Computed values

hybrid DFT (HSE06) gives Sn on a lattice site in W (space group #229) (1 in every 54 substituted) (remark: doubtful: it includes the strain energy of another functional's geometry) an energy of substitution of 1.4 eV.
N12-SX predicts that the (101) surface of cadmium oxide CdO (space group #140) (film thickness 8.0 Å) (remark: doubtful: it includes the strain energy of another functional's geometry) has an E_surf of 0.6 J/m². Experiment gives CdO (Fm-3m) a mean surface energy of 0.5 J/m² (rough surface enthalpy from heat of dissolution of powder, heat of solution calorimetry).
DFT-PBEsol predicts that a substitutional Ge impurity at the Fe site in lithium lanthanum iron oxide LiLa2FeO6 (space group #148) (1 in every 4 substituted) (remark: not the ground state) has a M_tot per cell of 10 μ_B and a highest spin magnetic moment among all atomic sites of 2.218 μ_B.
DFT (r2SCAN) predicts that the (010) surface of barium copper bismuth sulfide Ba2Cu2BiS5 (space group #12) (film thickness 6.0 Å) has an E_surf of 0.7 J/m².
LDA+U predicts that an atomically thin sheet of MnS2O6F2 (space group #147) (layer count 3) has an average electron effective mass of 0.62 m₀.
DFT (r2SCAN) gives a (110)-oriented film of intermetallic HfZrAg2 (t ≈ 7 Å, outermost Zr atoms replaced with Lu) a work function φ of 4.1 eV.
r2SCAN+SOC predicts that a substitutional Cu impurity at the Pd site in intermetallic Mg2YPd (space group #63) (1 in every 6 substituted) (remark: doubtful: it includes the strain energy of another functional's geometry) has an energy of substitution of 1.4 eV.
rSCAN predicts that Y4CNO2 (space group I4/mmm) has a D(E) averaged from about 0.4 eV below to about 0.4 eV above EF of 0.193 states/eV per atom.